PBEsol gives tetragonal In-Zn-Ga compound InZnGa₆ (space group P4/mmm) a heat of formation of 0.0 eV/atom.